Calculated properties

When random vacancies on the Sc sublattice of Al2Sc in Fd-3m, #227 (5.9 defects per 100 lattice sites, i.e. 18% of the Sc sublattice) is calculated with LDA on PBEsol geometries, the density of states at the Fermi level is 0.58 states/(eV atom).

When gaseous CBrI3 (name: bromotriiodomethane) is calculated with ωB97M-V//ωB97X-D3(BJ), the vertical ionization potential is 9.15 eV.

When a Ga-on-N antisite (Ga_N) in wurtzite GaN (charge +2, spin 1, about C3v symmetry, nucleus: Ga with 4 Ga at 2.37 to 2.59 Å, part of the defect and with the most spin) is calculated with PBEsol on HSE06 geometries, the ⁶⁹Ga nuclear quadrupole coupling eQV_zz/h is 90.6 MHz and the net spin within the atom's Voronoi cell is 0.685 electrons.

We ran CCSD(T)//ωB97X-D3(BJ) on the gas-phase dissociative ionization e⁻ + InMe3(CO) → InMe3 + CO⁺ + 2 e⁻ (remark: not checked against measurements) and found that its thermochemical threshold Eth(0 K) is 14.18 eV.

We ran optB88-vdW//r2SCAN+rVV10 on tricarbonyl(trimethylenemethane)ruthenium adsorbed on a full inhibitor layer of aniline (bound by aniline + OH* → C6H6N* + H2O; 2.3 per nm²) on hydroxylated m-ZrO2(-111) with 4.5 × 10¹⁴ bridging OH/cm² (1.33 nm² surface unit cell) (remark: not checked against measurements) and found that its E_ads of the molecule (negative = bound) is -0.99 eV.

When the aqueous cleavage of the Si-N bond of Si(OH)3-NH2 (a cluster model of silicon nitride) by water (helped by NH4⁺) (plus 3 explicit H2O, etchant conc. 1 M, proceeding associatively on a path other than the lowest found) is calculated with PBE0-D3(BJ)/SMD//B3LYP-D4 (remark: this method missed its lab check; a structure keeps a stray imaginary mode; ωB97M-V's Si-N barriers are far below those from measured etch rates), the overall free-energy barrier ΔG‡ (25 °C, largest climb from the reactants or any earlier minimum) is 44.0 kJ mol⁻¹.

We ran RPBE on rescaled rev-vdW-DF2 geometries on one Ga-for-Si substitution 2.5 Å deep in tetragonal MoSi2(112) with Si termination (remark: the same calculation in rev-vdW-DF2 missed its lab check on pure metals) and found that its substitution energy of Ga for Si (Ga referenced to gas-phase GaH3 minus 3/2 H2, Si to solid Si) is -0.41 eV and its segregation energy E_seg with respect to the same type of site at a depth of 4.4 Å (negative if this site is favoured) is 0.07 eV.

We ran PBEsol on r2SCAN+rVV10 geometries on a dopant–vacancy pair (La on the Hf site, O vacancy) at the head-to-tail 90° (011) domain wall in the Pca21 phase of HfO2 (a twin that exchanges b and c, by the operation (a,c,b), charge +1, defect at (0, 0, 0) and (0.25, -0.25, -0.25) of the non-polar parent's cell, 3-fold O site, one defect per 74 Å² of wall) (remark: not checked against measurements; the periodic cell distorts the wall's potential step; uncorrected for its images' field, which can attract the wall) and found that its defect energy offset between the two domains, magnitude is 0.000 eV.

We ran optB88-vdW//PBE0-D3(BJ) on the gas-phase reaction AlH(CH3)Br → AlH(CH3) + Br (remark: not checked against measurements) and found that its enthalpy of reaction at 298 K is 420.4 kJ mol⁻¹.

When an S atom (in C2H5S; bonded to C, and to Zn of the surface; accepting an H bond from O) of reacted EtSH (split into C2H5S (on Zn) and H (on O)) on (0001) face of wurtzite-structure ZnO after hydroxylation, carrying 5.6 OH bridges per nm² (coverage 0.92 × 10¹⁴ cm⁻²) is calculated with r2SCAN+rVV10 (remark: the slab has an unscreened polarization field; other products may be lower), the d_S-C is 1.83 Å, the sulfur–zinc bond distance to the surface is 2.30 Å, the H···A contact length of the accepted hydrogen bond (D = O) is 2.18 Å and the height along the surface normal, measured from the adsorbate-free slab's topmost heavy atom is 1.0 Å.

When gaseous C6F6 (name: hexafluorobenzene) is calculated with ωB97X-D3(BJ), the ZPE correction is 1.436 eV.

We ran ωB97X-D3(BJ) on the gas-phase reaction CH3CH2SH + SiH(OSiH3)3 → H2 + Si(OSiH3)3(SCH2CH3) (second reactant: a molecular model of a hydride; surface modeled: silica) and found that its R_H–S (reacting bond in reactant 1) is 1.34 Å, its first-reactant Mayer bond order for the H–S bond that undergoes reaction is 0.97, its separation between the Si and H atoms of the second reactant's reacting bond is 1.47 Å, its Mayer bond order (MBO) of the reactive Si–H bond in the second reactant is 0.97 and its Hirshfeld charge of the reacting Si atom in the second reactant is 0.56 e.

When Ir in Fm-3m, #225 (shear plane (111), shear direction [11-2], constant isotropic confining pressure 4 GPa, all other stresses relaxed, stress and strain zeroed after pressurization) is calculated with r²SCAN, the enthalpy per atom relative to the unsheared state at a shear strain of 1.4% is 1.9 meV atom⁻¹, the enthalpy per atom relative to the unsheared state at a shear strain of 3.5% is 11.6 meV atom⁻¹, the enthalpy per atom relative to the unsheared state at a shear strain of 7% is 44.7 meV atom⁻¹ and the enthalpy per atom relative to the unsheared state at a shear strain of 10.5% is 95.0 meV atom⁻¹.

When B on Si's site next to a vacancy of C in 4H-SiC in P63mc (4H polytype, charge 0, spin 1/2, on the hexagonal site of C and the quasi-cubic site of Si, about Cs symmetry, nucleus: Si with 3 C at 1.88 to 1.93 Å, 3.11 Å from the atom with the most spin, mean of 2 alike) is calculated with r2SCAN on HSE06 geometries, the net spin within the atom's Voronoi cell is 0.092 electrons.

We ran GGA-PBEsol on m-Hf0.5Zr0.5O2 (P21/c) (+2% biaxial strain relative to the polar phase's (111) plane, lowest-energy orientation for this phase, one Hf16Zr16O64 SQS cell) (remark: not checked against measurements) and found that its direction-averaged clamped-strain static permittivity is 20.7, its clamped static out-of-plane κ for a long axis about 55° and a 2-fold axis about 55° to the film normal, the normal lying in the obtuse angle is 21.3, its mean high-frequency relative permittivity is 5.30, its lowest principal static dielectric constant at constant strain is 17.1, its intermediate principal static dielectric constant at constant strain is 22.0 and its largest principal static dielectric constant at fixed strain is 23.0.

When the homogeneous gas reaction in which ScCl3 and AlH(CH3)2 swap ligands to yield ScHCl2 and Al(CH3)2Cl is calculated with collision-limit rate theory on PBE0-D3(BJ)//ωB97X-D3(BJ) (remark: not checked against measurements; no saddle was found, and the real rate may be far lower; the pair may be trapped as a complex), the base-10 logarithm of an upper limit to the limiting high-pressure rate constant k∞ in cm³ molecule⁻¹ s⁻¹ at 100 °C is -15.8, the base-10 logarithm of an upper limit to the limiting high-pressure rate constant k∞ in cm³ molecule⁻¹ s⁻¹ at 200 °C is -14.2, the base-10 logarithm of an upper limit to the limiting high-pressure rate constant k∞ in cm³ molecule⁻¹ s⁻¹ at 300 °C is -13.2 and the base-10 logarithm of an upper limit to the limiting high-pressure rate constant k∞ in cm³ molecule⁻¹ s⁻¹ at 400 °C is -12.5.

When the reaction 1/2 H2(g) → H(surface) on initially bare CoSi2(111), ending in a Si-Co-Si trilayer, after adsorbing 16.4 H per nm² (1.10 nm² cell) is calculated with r2SCAN+rVV10 (remark: not checked against measurements), the avg. reaction energy, zero to current coverage is -0.34 eV and the mean energy of reaction for raising the coverage from 12.8 per nm² to this value is -0.01 eV.

When the band of the antisymmetric deformation of GeH3 bonded to Si (4 modes per cell) at the reacting site after the step Ge2H6(g) → GeH3* + GeH3* (at the two atoms of one dimer (bare Si and bare Si)) on otherwise H-terminated Si(001)-2×1 (2.4 nm² supercell) is calculated with r2SCAN+rVV10 (remark: not checked against measurements; this method's intensities are noisy on Si and Ge, and weak ones by twofold or more; the product may have lower forms), the IR intensity per cell with the field normal to the surface is 2.4 km/mol.

We ran ωB97M-V//ωB97X-D3(BJ) on the gas-phase reaction CF3CH2OCF2CHF2⁻ (weakly bound complex) → CF3CH2OCF2⁻ + CHF2 (parent molecule: 1,1,2,2-tetrafluoroethyl 2,2,2-trifluoroethyl ether) (remark: not checked against measurements) and found that its dissociation energy D_0 is 3.04 eV.

We ran harmonic transition-state theory on RPBE//rev-vdW-DF2 on the reaction Al(CH3CH(CH2)CH3)2(CH2CHCH2)* → Al(CH3CH(CH2)CH3)2* + CH2CHCH2* on Al/Ni-terminated NiAl(110) (remark: the reactant is unbound in this method, so this means little) and found that its log10(k1/s⁻¹), forward step, T = 200 °C is 10.9, its log10(k1/s⁻¹), forward step, T = 300 °C is 11.2 and its log10(k1/s⁻¹), forward step, T = 400 °C is 11.4.

When the gas-phase dissociative ionization e⁻ + NbMe4 → NbMe3 + CH3⁺ + 2 e⁻ is calculated with B2GP-PLYP-D3(BJ)//ωB97X-D3(BJ) (remark: not checked against measurements), the thermochemical threshold Eth(0 K) is 12.66 eV.

We ran B2GP-PLYP-D3(BJ)//ωB97X-D3(BJ) on the gas-phase dissociative electron attachment e⁻ + GeCl(OMe) → Ge(OMe)⁻ + Cl (remark: not checked against measurements) and found that its thermochemical threshold Eth(0 K) is 3.66 eV.

We ran HSE06 on r2SCAN+rVV10 geometries on a free-standing (001) film of 6 cation layers cut from polar orthorhombic (Pca21) HfO2 (polar axis c, with 1 H2O taken up on each face and 1 × (H⁺ taken off on the positive face and H⁺ added on the negative face) per 26 Å² cell) (remark: not checked against measurements; sensitive to the arrangement of H; the k-mesh can miss a band edge) and found that its electron affinity of the P+ face measured from the bulk EC is 1.52 eV and its electron affinity of the P− face measured from the bulk EC is 0.22 eV.

When a missing O atom (v_O) in Si2N2O in Cmc2_1, #36 (charge -1, spin 1/2, about C1 symmetry, nucleus: Si with 3 N at 1.79 to 1.84 Å and 1 Si at 2.38 Å, with the most spin) is calculated with PBEsol on HSE06 geometries, the net spin within the atom's Voronoi cell is 0.260 electrons.